MgSnO3 (space group R-3), R-3 order with 38% unlike pairs | rigid-ion Morse (force field) | energy difference ΔE with respect to the R-3 arrangement having 25% dissimilar-atom pairs: 64.32 meV per atom